C on O's site near the interface of amorphous HfO2 on amorphous In3GaZn2O8 (2.5 Å into the amorphous In3GaZn2O8 from interface 1) was studied in HSE06 (remark: one site in one model; shallow levels aren't counted; includes a wider rearrangement of the stack; its depth differs with its charge), where its stable charge across the gap of amorphous In3GaZn2O8 equals 6 e.